Computed values

Calculations on a nanosheet of hafnium vanadium telluride Hf2VTe6 [C2/m] (2 layers) with DFT (PBEsol) yield a work function Φ of 5.0 eV.